1. CuAlCOCl<sub>4</sub> (No. 2), ε_[100] = -0.5%, uniaxial: ωB97X (remark: doubtful: the cell may not be fully relaxed) computed smallest direct gap 10.83 eV
2. Cu2YGaSe4 (I-42m), on the lattice of Cu2InGaSe4: N12 computed smallest direct gap 1.206 eV
3. HfPdCu<sub>4</sub> (No. 216): r²SCAN-L volume 14 Å³ per atom
4. Li<sub>2</sub>In<sub>2</sub>Se<sub>3</sub>Te (No. 5): r²SCAN density 4.514 g/cm³, mean distance to the nearest neighbour 2.596 Å, lattice constant a 13.36 Å, lattice constant b 6.069 Å, lattice constant c 6.173 Å, β of the conventional cell 116.7 °
5. BaPtH2 (R-3m): PBEsol (remark: doubtful: it relaxed to a cell whose proportions differ from the given one's by over 8%) lowest optical phonon at the zone centre (negative if imaginary) 60.59 cm⁻¹, mean electronic relative permittivity 7.255, long-wavelength refractive index (mean over directions) 2.693
6. Cs2SeSO5 (P1): PBEsol (remark: doubtful) lattice constant a 5.285 Å
7. Au2CdSiSe2Te2 (Fmm2): r²SCAN (remark: without LO-TO splitting) top optical phonon 354 cm⁻¹
8. MgTlInZnF<sub>6</sub> (No. 216): HISS+SOC shear modulus (Hill average) 34.83 GPa, Young's modulus (Hill average) 91.18 GPa, highest zone-centre vibration of the computed cell 463.6 cm⁻¹, energy of mixing from MgTl2ZnF6 and MgIn2ZnF6 in the Fm-3m structure -0.134 meV/atom, Poisson's ratio (Hill average) 0.309, longitudinal speed of sound in a polycrystal 4.487 km/s
9. ZrNbMoN3 (P-3m1): SevenNet-l3i5 (machine-learned potential) bulk modulus 288 GPa
10. SrNiSi (No. 129): PBEsol volume 22 Å³ per atom
11. PbGe<sub>9</sub> (No. 119): MACE-MPA-0 (machine-learned potential) elastic constant C44 34.47 GPa, Poisson's ratio (Hill average) 0.291, longitudinal speed of sound in a polycrystal 4.184 km/s, transverse speed of sound in a polycrystal 2.271 km/s, elastic Debye temperature 258.1 K
12. tantalum pentoxide (No. 65), (010) in-plane biaxial strain of +2.4%, no out-of-plane cell relaxation: SevenNet-l3i5 (machine-learned potential) energy relative to the unstrained cell 26.69 meV/atom, mean in-plane stress, positive in tension 11.93 GPa
13. Lu<sub>2</sub>S<sub>2</sub>O<sub>6</sub>ClF (No. 6): PBEsol bulk modulus 46 GPa
14. LiYNiSi (No. 216): rSCAN mean electron mass 0.63 electron masses
15. Ga2S3 (Imm2), +1% biaxial strain in the (001) plane: B1WC computed smallest direct gap 2.629 eV [experiment: unstrained Ga2S3 (Cc): band gap 3.2 eV]
16. orthorhombic VIr, ε_[010] = -2.4%, uniaxial: SG4 computed band gap 0.0 eV
17. ordered Sc<sub>0.25</sub>Al<sub>0.75</sub>N (No. 6), +1% equibiaxial strain in (100): vdW-DF2 computed smallest direct gap 3.562 eV
18. IrPd3 (Pm-3m): HSE06 (remark: doubtful: it includes the strain energy of another functional's geometry) energy of formation 0.2 eV per atom
19. CaGd<sub>2</sub>InS (No. 123): HSE06 (remark: not the ground state) computed band gap 0.0 eV
20. ordered InSb<sub>0.75</sub>As<sub>0.25</sub> (No. 156): r²SCAN+SOC energy of formation -0.3 eV per atom
21. W2NbSb (P42/mmc): PET-MAD-S 1.6 (machine-learned potential) bulk modulus 214 GPa
22. half-Heusler HfIrSb (No. 216): PBEsol Poisson's ratio (Hill average) 0.306, longitudinal speed of sound in a polycrystal 4.515 km/s, transverse speed of sound in a polycrystal 2.389 km/s, elastic Debye temperature 290.0 K
23. WZnAl<sub>2</sub> (No. 139): OFR2 volume 14 Å³ per atom
24. 1T-tantalum diselenide (No. 164): PBEsol density of states within about 0.2 eV of the Fermi level 0.527 states/eV per atom, mean Fermi velocity 5.174 10⁵ m/s